Computed values

Crystal; Method; log10 of the number of islands per cm²; Uncoated seed fraction at a nominal thickness of 1 ML [%]
Cu on Pd(100), at 250 K and 0.002 ML/s; PBE barriers and bonds in kinetic Monte Carlo; 13.48; 0.660
Pd grown on Rh(100) at 330 K with a deposition rate of 0.05 ML/s; PBE barriers and bonds in kinetic Monte Carlo; 13.15; 21.9
Rh/Rh(100) (T = 500 K, F = 0.02 ML/s); PBE barriers and bonds in kinetic Monte Carlo; 12.73; 11.6
Al/Al(100) (T = 270 K, F = 0.17 ML/s); PBE barriers and bonds in kinetic Monte Carlo; 12.64; 3.10